PET-MAD-S 1.6 (machine-learned potential) run on Zr5CSb3 (space group P63/mcm), Na substituting for Zr (17-fold site), 1 in 20 finished: substitution energy = 1.90 eV
BLYP run on AgHg₂AlS₄ (space group I4̄2m, No. 121), Pb atom occupying an Ag lattice site, 1-in-5 replacement finished: substitution energy = 0.17 eV